Within hybrid DFT (HSE06), AgScTe2 in R-3m is found to have a theoretical band gap Eg of 1.03 eV.
ScNiB4 in Pbam was studied in DFT (r2SCAN), where its Vzz at the Sc nucleus equals 0.48 ×10²¹ V/m², its η of the EFG at Sc equals 0.70, its magnitude of e²qQ/h at the Sc site equals 2.54 MHz, its highest pure quadrupole resonance frequency of scandium equals 0.516 MHz, its Vzz at the Ni nucleus equals 3.66 ×10²¹ V/m² and its η of the EFG at Ni equals 0.31.
Pb2Ga2Ba3 in Immm was studied in DFT (r2SCAN), where its bandgap calculated with spin–orbit coupling (SOC) equals 0.00 eV.
Within DFT (r2SCAN), PdFe4Zr5 in P4/mmm is found to have a n(Zr 4d) per atom summed over filled states of 3.1, a zirconium 4d band centre (filled states only, Fermi level at zero) of -2.14 eV, a n(Fe 3d) per atom summed over filled states of 6.8, an iron 3d band centre (filled states only, Fermi level at zero) of -1.84 eV, a n(Pd 4d) per atom summed over filled states of 9.2 and a palladium 4d band centre (filled states only, Fermi level at zero) of -3.82 eV.
Within DFT (r2SCAN), Pt3Rh2V in Fddd is found to have an average partial charge on vanadium by Bader partitioning of 1.38 e, an average partial charge on rhodium by Bader partitioning of 0.00 e and an average partial charge on platinum by Bader partitioning of -0.46 e.
InLaSr in P63/mmc was studied in DFT (r2SCAN), where its mean Sr Bader volume equals 23.1 Å^3, its mean La Bader volume equals 30.4 Å^3 and its mean In Bader volume equals 50.6 Å^3.
Ga2Cu2PdLa in Cmmm was studied in DFT (r2SCAN), where its density of states at the Fermi energy equals 0.53 per eV per atom.
Within DFT (r2SCAN), SnAu2BaGe in P4/nmm is found to have a n(Ba 5p) per atom summed over filled states of 6.0, a barium 5p band centre (filled states only, Fermi level at zero) of -13.54 eV, a n(Au 5d) per atom summed over filled states of 9.6, a gold 5d band centre (filled states only, Fermi level at zero) of -4.86 eV, a n(Sn 5s) per atom summed over filled states of 1.7 and a tin 5s band centre (filled states only, Fermi level at zero) of -7.32 eV.